* NbAu2 (space group P6/mmm): PBEsol+SOC resistivity ρa at T = 300 K 26 μΩ·cm, ρc(300 K) 7.1 μΩ·cm
* ordered Zr3In0.25Al0.75 (space group P4/mmm): r²SCAN resistivity ρa at T = 300 K 43 μΩ·cm, ρc(300 K) 48 μΩ·cm
* YPd2Al (space group P63/mmc): r²SCAN resistivity ρa at T = 300 K 14 μΩ·cm, ρc(300 K) 24 μΩ·cm
* Ta2C (space group Pnnm): PBEsol+SOC resistivity ρa at T = 300 K 31 μΩ·cm, 300 K resistivity in the b direction 33 μΩ·cm, ρc(300 K) 38 μΩ·cm; vs measured: Ta2C (hexagonal L'3 type, P63/mmc): resistivity = 80 μΩ cm; Ta2C (hexagonal): resistivity = 80 μΩ cm
* Zr4C2SbSe (space group P-6m2): r²SCAN resistivity ρa at T = 300 K 28 μΩ·cm, ρc(300 K) 91 μΩ·cm
* LaRh2Si2 (space group I4/mmm): r²SCAN resistivity ρa at T = 300 K 33 μΩ·cm, ρc(300 K) 15 μΩ·cm
* NdRe4Si2 (space group Pnnm): GGA-PBEsol resistivity ρa at T = 300 K 310 μΩ·cm, 300 K resistivity in the b direction 210 μΩ·cm, ρc(300 K) 26 μΩ·cm
* yttrium tetraboride (space group P4/mbm): r²SCAN resistivity ρa at T = 300 K 24 μΩ·cm, ρc(300 K) 13 μΩ·cm; vs measured: resistivity = 28.5 μΩ cm (single crystal, in the basal plane, 293 K), resistivity = 27 μΩ cm (single crystal, along c, 298 K, before annealing)
* CoAl6Ge2 (space group P-62m): r²SCAN resistivity ρa at T = 300 K 24 μΩ·cm, ρc(300 K) 7.9 μΩ·cm
* LaNi2GeAs (space group P4/nmm): r²SCAN resistivity ρa at T = 300 K 23 μΩ·cm, ρc(300 K) 33 μΩ·cm
* Mg2RhAu (space group P4/mmm): PBEsol+SOC resistivity ρa at T = 300 K 7.8 μΩ·cm, ρc(300 K) 7.2 μΩ·cm
* Sc2Pt (space group Pnma): PBEsol+SOC resistivity ρa at T = 300 K 250 μΩ·cm, 300 K resistivity in the b direction 120 μΩ·cm, ρc(300 K) 160 μΩ·cm
* YRhGe2 (space group Immm): r²SCAN resistivity ρa at T = 300 K 17 μΩ·cm, 300 K resistivity in the b direction 100 μΩ·cm, ρc(300 K) 74 μΩ·cm
* LaRh3B2 (space group P6/mmm): r²SCAN resistivity ρa at T = 300 K 68 μΩ·cm, ρc(300 K) 16 μΩ·cm
* CrPdPt2 (space group P4/mmm): GGA-PBEsol resistivity ρa at T = 300 K 17 μΩ·cm, ρc(300 K) 18 μΩ·cm
* Sc2O (space group I41/amd): r²SCAN resistivity ρa at T = 300 K 63 μΩ·cm, ρc(300 K) 40 μΩ·cm
* Zr4AlC2 (space group Cmcm): r²SCAN resistivity ρa at T = 300 K 24 μΩ·cm, 300 K resistivity in the b direction 47 μΩ·cm, ρc(300 K) 60 μΩ·cm
* ScRuRhIn (space group Pmmm): r²SCAN resistivity ρa at T = 300 K 9.2 μΩ·cm, 300 K resistivity in the b direction 8.5 μΩ·cm, ρc(300 K) 8.0 μΩ·cm
* ScAu3 (space group Pmmn): PBEsol+SOC resistivity ρa at T = 300 K 14 μΩ·cm, 300 K resistivity in the b direction 19 μΩ·cm, ρc(300 K) 24 μΩ·cm
* Cu3Ti-type Cu3Sn: r²SCAN resistivity ρa at T = 300 K 5.5 μΩ·cm, 300 K resistivity in the b direction 6.3 μΩ·cm, ρc(300 K) 7.1 μΩ·cm; vs measured: Cu3Sn (phase not stated): resistivity = 8.93 μΩ cm (298 K); Cu3Sn (ε, orthorhombic, Cmcm): resistivity = 8.8 μΩ cm
* ThNiIn (space group P-62m): r²SCAN resistivity ρa at T = 300 K 70 μΩ·cm, ρc(300 K) 38 μΩ·cm
* Hf4Al3 (space group P6/mmm): r²SCAN resistivity ρa at T = 300 K 31 μΩ·cm, ρc(300 K) 13 μΩ·cm
* CaAuAl (space group Pnma): PBEsol+SOC resistivity ρa at T = 300 K 34 μΩ·cm, 300 K resistivity in the b direction 20 μΩ·cm, ρc(300 K) 28 μΩ·cm
* D023 hafnium trialuminide (space group I4/mmm): PBEsol+SOC resistivity ρa at T = 300 K 9.8 μΩ·cm, ρc(300 K) 20 μΩ·cm; vs measured: resistivity = 16.8 μΩ cm (293 K)